## Ba3La [Fm-3m]
rMS-RPBEl results
heat of formation: 0.18 eV atom⁻¹

## Au2MgBa [R-3m]
r2SCAN meta-GGA results
basal-plane ρe-ph at room temperature: 13.66 μΩ·cm
c-axis resistivity due to electron-phonon scattering at room temperature: 32.87 μΩ·cm
electron-phonon mass enhancement parameter λ: 0.343
conduction-electron mean free path at room temperature: 9.781 nm